Calculated properties

| Compound | Symmetry | Case | Functional | Result |
|---|---|---|---|---|
| wurtzite aluminum arsenide | No. 186 | uniaxial strain ε = -2.4% along [0001] | DFT (r2SCAN) | average Poisson strain 0.464 % |
| BiInSb$_{2}$S$_{6}$ | No. 8 | - | v2-sregTM | m$_{h}$* (harmonic average over directions) 0.754 m0 |
| Al$_{2}$Tl$_{2}$SSe$_{3}$ | No. 156 | - | GW (G0W0 from HSE06) | calculated VBM–CBM gap 0.42 eV |
| NbPd6Ga | P4/mmm | on the lattice of NbNi6Ga | BEEF-vdW | density of states N(E) averaged over approximately E$_{F}$ ± 0.2 eV 0.207 states/eV per atom |
| Lu$_{3}$ZrO | No. 221 | - | OFR2 | density of states N(E) averaged over approximately E$_{F}$ ± 0.2 eV 1.256 states/eV per atom |
| Y$_{2}$Se$_{2}$Te | No. 71 | - | hybrid DFT (HSE06) | calculated VBM–CBM gap 2.23 eV |
| Ca3Nb2O8 | R-3m | - | DFT-PBEsol | CBM effective mass 0.46 m0 |
| InPO$_{2}$ | No. 166 | - | DFT (r2SCAN) | mean atomic volume 13.9 Å³/atom |